gas-phase reaction TaF5 → TaF4 + F by PBE0-D3(BJ) → 298 K enthalpy of reaction 565.1 kJ/mol, ΔS$_{rxn}$ (298 K, 1 bar) 149 J/(mol K)
α-cristobalite SiO$_2$(101) surface with 4.9 single silanol groups per nm², band of the Mo-O stretch of O bonded to Mo and Si (mixed with the Si-O stretch of O bonded to Mo and Si; one mode per cell) at the reacting site after the step O-MoCl4* + H2O → O-MoCl3(OH)* + HCl (earlier: MoCl5 binds at O-H and loses Cl as HCl), cell area 1.6 nm² by PBEsol (remark: not checked against measurements; the product may have lower forms) → per-cell infrared absorption intensity for light polarized normal to the surface 340 km/mol
β-Si3N4(0001) with 6.0 F and 6.0 NH per nm², etch step (*N)2SiF2 + HF(g) → (*N)SiF3 + *NH (HF breaking the Si-N back bond; once the site has reacted with 1 HF; the site also has a dative bond to *NH2), 1.50 nm² cell by transition-state theory on HSE06-D3(BJ)//r²SCAN+rVV10 with a CCSD(T) cluster correction (remark: r2SCAN+rVV10 missed its lab check on barriers) → log base 10 of the number of barrier crossings per second per open site from the gas at 25 °C and 1 Torr -11.4, log base 10 of the number of barrier crossings per second per open site from the gas at 250 °C and 1 Torr -5.5, log base 10 of the number of barrier crossings per second per open site from the gas at 600 °C and 1 Torr -2.3
initially clean Al(111) after adsorption of 14.5 Br atoms per nm², 0.83 nm² surface cell by r²SCAN+rVV10 (remark: a rebuilt layer, which a real surface needn't reach; from a provisional projection) → average Br-Al ICOHP for added Br bonded to 2 Al (at least one of them more than 0.6 Å above the Br) -3.88 eV, average ICOBI-derived bond order between added Br and its bonded Al neighbors (2 in all, at least one more than 0.6 Å above it) 0.53